DFT results

Q: What does r²SCAN+rVV10 give for a single Ir adatom at a B step (with a triangular microfacet) of Al(111) (remark: this method missed its lab check on metal adatoms; one such structure, met by chance)?
A: The adsorption energy relative to the gas-phase atom after incorporation into or restructuring of the surface is -8.997 eV.